DFT results

formula; symmetry; functional; result; experimental value
tetragonal Hf-Re-Ir compound Hf2ReIr; P4/mmm; DFT (PBEsol); "phonon-limited resistivity at 300 K along the best direction 9.44 μΩ cm; ratio of the highest to the lowest resistivity by direction 1.57; phonon-limited resistivity at 77 K by Ziman's formula 1.89 μΩ cm; rise of the phonon-limited resistivity with temperature at 300 K 0.353 % per K; Drude lifetime of the electrons at 300 K 31.6 fs; plasma energy in PBEsol 3.80 eV"; -
orthorhombic scandium cobalt carbide (Sc3CoC4); Immm; DFT (PBEsol); "phonon-limited resistivity at 300 K along the best direction 25.08 μΩ cm; ratio of the highest to the lowest resistivity by direction 6.11; resistivity at 300 K of a square wire 8 nm wide 33.3 μΩ cm"; -
RbCu4TeS2; P4/mmm; DFT (PBEsol); "phonon-limited resistivity at 300 K along the best direction 24.65 μΩ cm; ratio of the highest to the lowest resistivity by direction 13.45; phonon-limited resistivity at 77 K by Ziman's formula 6.79 μΩ cm; rise of the phonon-limited resistivity with temperature at 300 K 0.35 % per K; Drude lifetime of the electrons at 300 K 19.0 fs; plasma energy in PBEsol 2.69 eV"; -
tetragonal calcium copper silicide (CaCu2Si2); I4/mmm; DFT (PBEsol); "phonon-limited resistivity at 300 K along the best direction 6.67 μΩ cm; ratio of the highest to the lowest resistivity by direction 1.45; resistivity at 300 K of a square wire 8 nm wide 16.7 μΩ cm"; -
tetragonal yttrium telluride (YTe2); P4/nmm; DFT (PBEsol); "phonon-limited resistivity at 300 K along the best direction 19.80 μΩ cm; ratio of the highest to the lowest resistivity by direction 25.69; phonon-limited resistivity at 77 K by Ziman's formula 6.23 μΩ cm; rise of the phonon-limited resistivity with temperature at 300 K 0.343 % per K; Drude lifetime of the electrons at 300 K 6.9 fs; plasma energy in PBEsol 4.95 eV"; -
tetragonal lithium palladium hydride (LiPdH); P4/mmm; DFT (PBEsol); "phonon-limited resistivity at 300 K along the best direction 2.62 μΩ cm; ratio of the highest to the lowest resistivity by direction 1.85; phonon-limited resistivity at 77 K by Ziman's formula 0.36 μΩ cm; rise of the phonon-limited resistivity with temperature at 300 K 0.53 % per K; Drude lifetime of the electrons at 300 K 27.7 fs; plasma energy in PBEsol 6.84 eV"; -
RhHgCd; Pmmm; DFT (PBEsol); "phonon-limited resistivity at 300 K along the best direction 4.26 μΩ cm; ratio of the highest to the lowest resistivity by direction 2.03; phonon-limited resistivity at 77 K by Ziman's formula 1.10 μΩ cm; rise of the phonon-limited resistivity with temperature at 300 K 0.35 % per K; Drude lifetime of the electrons at 300 K 30.0 fs; plasma energy in PBEsol 5.46 eV"; -
orthorhombic Y-Ni-Sn compound Y2Ni2Sn; Immm; DFT (PBEsol); "phonon-limited resistivity at 300 K along the best direction 27.75 μΩ cm; ratio of the highest to the lowest resistivity by direction 1.78; phonon-limited resistivity at 77 K by Ziman's formula 6.27 μΩ cm; rise of the phonon-limited resistivity with temperature at 300 K 0.352 % per K; Drude lifetime of the electrons at 300 K 10.6 fs; plasma energy in PBEsol 3.66 eV"; -
hexagonal P2SiW3; P-62m; DFT (r2SCAN); "phonon-limited resistivity at 300 K along the best direction 11.36 μΩ cm; ratio of the highest to the lowest resistivity by direction 2.28; phonon-limited resistivity at 77 K by Ziman's formula in r2SCAN 2.52 μΩ cm; rise of the phonon-limited resistivity with temperature at 300 K in r2SCAN 0.38 % per K; Drude lifetime of the electrons at 300 K in r2SCAN 11.4 fs; plasma energy in r2SCAN 4.86 eV"; -
tetragonal barium magnesium silicide (BaMg2Si2); I4/mmm; DFT (PBEsol); "phonon-limited resistivity at 300 K along the best direction 42.63 μΩ cm; ratio of the highest to the lowest resistivity by direction 1.05; phonon-limited resistivity at 77 K by Ziman's formula 6.06 μΩ cm; rise of the phonon-limited resistivity with temperature at 300 K 0.37 % per K; Drude lifetime of the electrons at 300 K 17.5 fs; plasma energy in PBEsol 2.52 eV"; -
cubic nickel aluminum silicide (Ni2AlSi); Fm-3m; DFT (PBEsol); "phonon-limited resistivity at 300 K along the best direction 10.58 μΩ cm; ratio of the highest to the lowest resistivity by direction 1.00; resistivity at 300 K of a square wire 8 nm wide 23.8 μΩ cm"; -
tetragonal tantalum hydride (TaH); P4/nmm; DFT (PBEsol); "phonon-limited resistivity at 300 K along the best direction 10.09 μΩ cm; ratio of the highest to the lowest resistivity by direction 1.53; phonon-limited resistivity at 77 K by Ziman's formula 1.95 μΩ cm; rise of the phonon-limited resistivity with temperature at 300 K 0.39 % per K; Drude lifetime of the electrons at 300 K 17.9 fs; plasma energy in PBEsol 4.89 eV"; -
LiCoSi4; I4/mcm; DFT (PBEsol); "phonon-limited resistivity at 300 K along the best direction 8.26 μΩ cm; ratio of the highest to the lowest resistivity by direction 3.07; phonon-limited resistivity at 77 K by Ziman's formula 1.04 μΩ cm; rise of the phonon-limited resistivity with temperature at 300 K 0.434 % per K; Drude lifetime of the electrons at 300 K 29.4 fs; plasma energy in PBEsol 3.33 eV"; -
orthorhombic Ca-Cd compound CaCd2; Imma; DFT (PBEsol); "phonon-limited resistivity at 300 K along the best direction 15.93 μΩ cm; ratio of the highest to the lowest resistivity by direction 1.59; phonon-limited resistivity at 77 K by Ziman's formula 4.46 μΩ cm; rise of the phonon-limited resistivity with temperature at 300 K 0.343 % per K; Drude lifetime of the electrons at 300 K 9.3 fs; plasma energy in PBEsol 5.02 eV"; -
trigonal molybdenum carbide (Mo2C); P-31m; DFT (PBEsol); "phonon-limited resistivity at 300 K along the best direction 40.01 μΩ cm; ratio of the highest to the lowest resistivity by direction 1.07; phonon-limited resistivity at 77 K by Ziman's formula 5.24 μΩ cm; rise of the phonon-limited resistivity with temperature at 300 K 0.40 % per K; Drude lifetime of the electrons at 300 K 5.6 fs; plasma energy in PBEsol 4.64 eV"; -
Lu3NiGa5; P-62m; DFT (PBEsol); "phonon-limited resistivity at 300 K along the best direction 23.70 μΩ cm; ratio of the highest to the lowest resistivity by direction 1.11; phonon-limited resistivity at 77 K by Ziman's formula 4.16 μΩ cm; rise of the phonon-limited resistivity with temperature at 300 K 0.36 % per K; Drude lifetime of the electrons at 300 K 19.5 fs; plasma energy in PBEsol 3.14 eV"; -
rhombohedral lithium platinum hydride (LiPtH2); R-3m; DFT (PBEsol); "phonon-limited resistivity at 300 K along the best direction 3.04 μΩ cm; ratio of the highest to the lowest resistivity by direction 136.04; phonon-limited resistivity at 77 K by Ziman's formula 0.78 μΩ cm; rise of the phonon-limited resistivity with temperature at 300 K 0.36 % per K; Drude lifetime of the electrons at 300 K 34.8 fs; plasma energy in PBEsol 5.56 eV"; -
tetragonal Ni2PSiY; I4mm; DFT (r2SCAN); "phonon-limited resistivity at 300 K along the best direction 8.99 μΩ cm; ratio of the highest to the lowest resistivity by direction 2.00; phonon-limited resistivity at 77 K by Ziman's formula in r2SCAN 1.64 μΩ cm; rise of the phonon-limited resistivity with temperature at 300 K in r2SCAN 0.386 % per K; Drude lifetime of the electrons at 300 K in r2SCAN 16.9 fs; plasma energy in r2SCAN 4.63 eV"; -
hexagonal barium gold hydride (BaAu2H); P-6m2; DFT (PBEsol); "phonon-limited resistivity at 300 K along the best direction 14.26 μΩ cm; ratio of the highest to the lowest resistivity by direction 8.91; phonon-limited resistivity at 77 K by Ziman's formula 4.43 μΩ cm; rise of the phonon-limited resistivity with temperature at 300 K 0.362 % per K; Drude lifetime of the electrons at 300 K 18.9 fs; plasma energy in PBEsol 3.57 eV"; -
tetragonal tantalum telluride (Ta2Te); P4/nmm; DFT (r2SCAN); phonon-limited resistivity at 300 K along the best direction 182.55 μΩ cm; -
hexagonal palladium indium antimonide (Pd2InSb); P-6m2; DFT (PBEsol); "phonon-limited resistivity at 300 K along the best direction 11.19 μΩ cm; ratio of the highest to the lowest resistivity by direction 2.63; phonon-limited resistivity at 77 K by Ziman's formula 3.01 μΩ cm; rise of the phonon-limited resistivity with temperature at 300 K 0.34 % per K; Drude lifetime of the electrons at 300 K 8.2 fs; plasma energy in PBEsol 6.52 eV"; -
trigonal Al; P-3m1; DFT (PBEsol); "phonon-limited resistivity at 300 K along the best direction 3.15 μΩ cm; ratio of the highest to the lowest resistivity by direction 1.03; phonon-limited resistivity at 77 K by Ziman's formula 0.34 μΩ cm; rise of the phonon-limited resistivity with temperature at 300 K 0.39 % per K; Drude lifetime of the electrons at 300 K 12.1 fs; plasma energy in PBEsol 11.23 eV"; Al (Fm-3m): plasma energy = 15 eV
hexagonal strontium platinum arsenide (SrPtAs); P6_3/mmc; DFT (r2SCAN); phonon-limited resistivity at 300 K along the best direction 33.35 μΩ cm; -
La2Re2I; P63/mmc; DFT (r2SCAN); phonon-limited resistivity at 300 K along the best direction 58.73 μΩ cm; -
cubic magnesium nickel arsenide (MgNiAs); F-43m; DFT (PBEsol); "phonon-limited resistivity at 300 K along the best direction 15.21 μΩ cm; ratio of the highest to the lowest resistivity by direction 1.00; phonon-limited resistivity at 77 K by Ziman's formula 2.44 μΩ cm; rise of the phonon-limited resistivity with temperature at 300 K 0.36 % per K; Drude lifetime of the electrons at 300 K 9.9 fs; plasma energy in PBEsol 5.71 eV"; -
hexagonal platinum indium antimonide (Pt2InSb); P-6m2; DFT (r2SCAN); "phonon-limited resistivity at 300 K along the best direction 7.67 μΩ cm; ratio of the highest to the lowest resistivity by direction 3.09; phonon-limited resistivity at 77 K by Ziman's formula in r2SCAN 2.04 μΩ cm; rise of the phonon-limited resistivity with temperature at 300 K in r2SCAN 0.345 % per K; Drude lifetime of the electrons at 300 K in r2SCAN 11.3 fs; plasma energy in r2SCAN 6.61 eV"; -
tetragonal Zr-Zn-Al compound ZrZnAl2; P4/mmm; DFT (PBEsol); "phonon-limited resistivity at 300 K along the best direction 5.67 μΩ cm; ratio of the highest to the lowest resistivity by direction 1.20; phonon-limited resistivity at 77 K by Ziman's formula 0.66 μΩ cm; rise of the phonon-limited resistivity with temperature at 300 K 0.39 % per K; Drude lifetime of the electrons at 300 K 25.1 fs; plasma energy in PBEsol 5.53 eV"; -
tetragonal thorium ruthenium germanide (ThRu2Ge2); I4/mmm; DFT (PBEsol); "phonon-limited resistivity at 300 K along the best direction 12.19 μΩ cm; ratio of the highest to the lowest resistivity by direction 3.29; phonon-limited resistivity at 77 K by Ziman's formula 4.20 μΩ cm; rise of the phonon-limited resistivity with temperature at 300 K 0.35 % per K; Drude lifetime of the electrons at 300 K 11.7 fs; plasma energy in PBEsol 4.28 eV"; -
hexagonal Ca-Pd-Cd compound CaPdCd; P-62m; DFT (PBEsol); "phonon-limited resistivity at 300 K along the best direction 9.56 μΩ cm; ratio of the highest to the lowest resistivity by direction 1.33; phonon-limited resistivity at 77 K by Ziman's formula 2.02 μΩ cm; rise of the phonon-limited resistivity with temperature at 300 K 0.35 % per K; Drude lifetime of the electrons at 300 K 22.4 fs; plasma energy in PBEsol 4.57 eV"; -
tetragonal AsLaLiSb; P4/nmm; DFT (PBEsol); "phonon-limited resistivity at 300 K along the best direction 12.15 μΩ cm; ratio of the highest to the lowest resistivity by direction 39.48; phonon-limited resistivity at 77 K by Ziman's formula 3.01 μΩ cm; rise of the phonon-limited resistivity with temperature at 300 K 0.355 % per K; Drude lifetime of the electrons at 300 K 20.3 fs; plasma energy in PBEsol 3.66 eV"; -
hexagonal tantalum beryllium boride (TaBeB); P6_3/mmc; DFT (PBEsol); "phonon-limited resistivity at 300 K along the best direction 9.19 μΩ cm; ratio of the highest to the lowest resistivity by direction 1.09; resistivity at 300 K of a square wire 8 nm wide 50.8 μΩ cm"; -
NiAs-type SbTi; -; DFT (r2SCAN); phonon-limited resistivity at 300 K along the best direction 17.76 μΩ cm; -